## Pd5Al3 (space group Pbam), r2SCAN structure, axes c < a < b
PBEsol + Boltzmann transport with a constant mean free path results
remark: the same calculation in r2SCAN missed its lab check
apparent carrier density from the size of the mean Hall coefficient at 295 K: 1.47 ×10²² cm⁻³
Hall mobility at 295 K per nm of mean free path: 2.43 cm²/(V s)

## MgRh6As4 (space group P-6m2), r2SCAN structure
r²SCAN + SOC + Boltzmann transport with a constant mean free path results
remark: the same calculation in r2SCAN missed its lab check
apparent carrier density from the size of the mean Hall coefficient at 295 K: 1.96 ×10²² cm⁻³
Hall mobility at 295 K per nm of mean free path: 1.33 cm²/(V s)

## AuPb2 (space group I4/mcm), r2SCAN structure
LAK + Boltzmann transport with a constant mean free path results
remark: the same calculation in r2SCAN missed its lab check
apparent carrier density from the size of the mean Hall coefficient at 295 K: 4.66 ×10²² cm⁻³
Hall mobility at 295 K per nm of mean free path: 0.897 cm²/(V s)

## Ca2Pd3Sb4 (space group I4/mmm), r2SCAN structure
r²SCAN + Boltzmann transport with a constant mean free path results
remark: this method missed its lab check; may not be converged; so anisotropic that a polycrystal's value can lie far from the mean
apparent carrier density from the size of the mean Hall coefficient at 295 K: 2.76 ×10²² cm⁻³
Hall mobility at 295 K per nm of mean free path: 1.13 cm²/(V s)

## cubic rubidium hexabromoantimonate(IV) (space group Fm$\bar{3}$m, cubic), r²SCAN geometry
HSE06 + Boltzmann transport with a constant mean free path results
remark: the same calculation in r2SCAN missed its lab check; without dispersion, so weakly bound layers or chains may lie too far apart
apparent carrier density from the size of the mean Hall coefficient at 295 K: 1.09 ×10²² cm⁻³
Hall mobility at 295 K per nm of mean free path: 0.880 cm²/(V s)

## tetragonal Ta$_2$Be (space group I4/mcm, tetragonal), r²SCAN geometry
HSE06 + Boltzmann transport with a constant mean free path results
remark: the same calculation in r2SCAN missed its lab check
apparent carrier density from the size of the mean Hall coefficient at 295 K: 1.74 ×10²² cm⁻³
Hall mobility at 295 K per nm of mean free path: 2.70 cm²/(V s)

## tetragonal LuNi$_2$Si$_2$ (space group I4/mmm, tetragonal), r²SCAN geometry
HSE06 + Boltzmann transport with a constant mean free path results
remark: the same calculation in r2SCAN missed its lab check
apparent carrier density from the size of the mean Hall coefficient at 295 K: 32.8 ×10²² cm⁻³
Hall mobility at 295 K per nm of mean free path: 0.197 cm²/(V s)

## rhombohedral Ni$_3$AuSi$_6$ (space group R$\bar{3}$m, rhombohedral), r²SCAN geometry
HSE06 + Boltzmann transport with a constant mean free path results
remark: the same calculation in r2SCAN missed its lab check; so anisotropic that a polycrystal's value can lie far from the mean
apparent carrier density from the size of the mean Hall coefficient at 295 K: 3.17 ×10²² cm⁻³
Hall mobility at 295 K per nm of mean free path: 1.12 cm²/(V s)

## tetragonal TaNi$_2$ (space group I4/mmm, tetragonal), r²SCAN geometry
PBEsol + Boltzmann transport with a constant mean free path results
remark: the same calculation in r2SCAN missed its lab check; the lattice has imaginary phonons at 295 K in one or more functionals
apparent carrier density from the size of the mean Hall coefficient at 295 K: 6.52 ×10²² cm⁻³
Hall mobility at 295 K per nm of mean free path: 0.736 cm²/(V s)

## hexagonal Li$_5$Ni$_3$N$_3$ (space group P$\bar{6}$2m, hexagonal), r²SCAN geometry
LAK + Boltzmann transport with a constant mean free path results
remark: the same calculation in r2SCAN missed its lab check; so anisotropic that a polycrystal's value can lie far from the mean; numerically unsure, as it hardly conducts in one direction
apparent carrier density from the size of the mean Hall coefficient at 295 K: 1.18 ×10²² cm⁻³

## hafnium lead carbide MAX phase, r²SCAN geometry
r²SCAN + SOC + Boltzmann transport with a constant mean free path results
remark: the same calculation in r2SCAN missed its lab check; so anisotropic that a polycrystal's value can lie far from the mean
apparent carrier density from the size of the mean Hall coefficient at 295 K: 1.81 ×10²² cm⁻³
Hall mobility at 295 K per nm of mean free path: 2.42 cm²/(V s)

## KAu4In6 (space group P-6m2), r2SCAN structure
r²SCAN + Boltzmann transport with a constant mean free path results
remark: this method missed its lab check
apparent carrier density from the size of the mean Hall coefficient at 295 K: 1.62 ×10²² cm⁻³
Hall mobility at 295 K per nm of mean free path: 2.17 cm²/(V s)

## A15 Nb3Si (space group Pm-3n), r2SCAN structure
HSE06 + Boltzmann transport with a constant mean free path results
remark: the same calculation in r2SCAN missed its lab check; the lattice has imaginary phonons at 295 K in one or more functionals
apparent carrier density from the size of the mean Hall coefficient at 295 K: 3.93 ×10²² cm⁻³
Hall mobility at 295 K per nm of mean free path: 1.64 cm²/(V s)

## rhombohedral KZrS$_2$ (space group R$\bar{3}$m, rhombohedral), r²SCAN geometry
PBEsol + Boltzmann transport with a constant mean free path results
remark: the same calculation in r2SCAN missed its lab check; the lattice has imaginary phonons at 295 K in one or more functionals; so anisotropic that a polycrystal's value can lie far from the mean
apparent carrier density from the size of the mean Hall coefficient at 295 K: 1.83 ×10²² cm⁻³
Hall mobility at 295 K per nm of mean free path: 1.72 cm²/(V s)

## Lu2NiSn6 (space group Cmmm), r2SCAN structure, axes a < c < b
r²SCAN + Boltzmann transport with a constant mean free path results
remark: this method missed its lab check; so anisotropic that a polycrystal's value can lie far from the mean
apparent carrier density from the size of the mean Hall coefficient at 295 K: 1.65 ×10²² cm⁻³
Hall mobility at 295 K per nm of mean free path: 2.02 cm²/(V s)

## CaCu5-type SrCu$_5$ (space group P6/mmm, hexagonal), r²SCAN geometry
HSE06 + Boltzmann transport with a constant mean free path results
remark: the same calculation in r2SCAN missed its lab check
apparent carrier density from the size of the mean Hall coefficient at 295 K: 5.29 ×10²² cm⁻³
Hall mobility at 295 K per nm of mean free path: 1.09 cm²/(V s)

## orthorhombic Rb$_2$Au$_3$ (space group Immm, orthorhombic), structure optimized with r2SCAN, axes chosen so that c > b > a
r²SCAN + SOC + Boltzmann transport with a constant mean free path results
remark: the same calculation in r2SCAN missed its lab check; so anisotropic that a polycrystal's value can lie far from the mean
apparent carrier density from the size of the mean Hall coefficient at 295 K: 1.75 ×10²² cm⁻³
Hall mobility at 295 K per nm of mean free path: 1.16 cm²/(V s)

## orthorhombic Au$_2$Al (space group Pnma, orthorhombic), r2SCAN cell and atomic positions, with c > a > b
r²SCAN + Boltzmann transport with a constant mean free path results
remark: this method missed its lab check
apparent carrier density from the size of the mean Hall coefficient at 295 K: 2.18 ×10²² cm⁻³
Hall mobility at 295 K per nm of mean free path: 1.91 cm²/(V s)

## Zr5Sn3 (space group P63/mcm), r2SCAN structure
PBEsol + Boltzmann transport with a constant mean free path results
remark: the same calculation in r2SCAN missed its lab check
apparent carrier density from the size of the mean Hall coefficient at 295 K: 2.91 ×10²² cm⁻³
Hall mobility at 295 K per nm of mean free path: 0.747 cm²/(V s)

## tetragonal BaPtGe$_3$ (space group I4mm, tetragonal), r²SCAN geometry
r²SCAN + SOC + Boltzmann transport with a constant mean free path results
remark: the same calculation in r2SCAN missed its lab check
apparent carrier density from the size of the mean Hall coefficient at 295 K: 4.50 ×10²² cm⁻³
Hall mobility at 295 K per nm of mean free path: 0.734 cm²/(V s)

## hexagonal Zr$_3$Cu$_4$Ge$_2$ (space group P$\bar{6}$2m, hexagonal), r²SCAN geometry
HSE06 + Boltzmann transport with a constant mean free path results
remark: the same calculation in r2SCAN missed its lab check
apparent carrier density from the size of the mean Hall coefficient at 295 K: 0.574 ×10²² cm⁻³
Hall mobility at 295 K per nm of mean free path: 3.24 cm²/(V s)

## cubic lanthanum hexaboride (space group Pm$\bar{3}$m, cubic), r²SCAN geometry
r²SCAN + Boltzmann transport with a constant mean free path results
remark: this method missed its lab check
apparent carrier density from the size of the mean Hall coefficient at 295 K: 4.27 ×10²² cm⁻³
Hall mobility at 295 K per nm of mean free path: 0.884 cm²/(V s)

## potarite (PdHg) (space group P4/mmm), r2SCAN structure
r²SCAN + SOC + Boltzmann transport with a constant mean free path results
remark: the same calculation in r2SCAN missed its lab check
apparent carrier density from the size of the mean Hall coefficient at 295 K: 36.4 ×10²² cm⁻³
Hall mobility at 295 K per nm of mean free path: 0.134 cm²/(V s)

## monoclinic Ir$_4$Si$_5$ (space group P2$_1$/m, monoclinic), r2SCAN cell and atomic positions, with c > a > b
LAK + Boltzmann transport with a constant mean free path results
remark: the same calculation in r2SCAN missed its lab check; so anisotropic that a polycrystal's value can lie far from the mean
apparent carrier density from the size of the mean Hall coefficient at 295 K: 1.40 ×10²² cm⁻³
Hall mobility at 295 K per nm of mean free path: 1.53 cm²/(V s)